We ran r²SCAN on LiMgPdSn-type GaNiCoMn and found that its density ρ is 8.51 g cm⁻³, its energy above the lowest-energy combination of other phases is -62 meV per atom, its E_coh per atom is 4.23 eV/atom and its total DOS at the Fermi energy is 0.24 per eV per atom.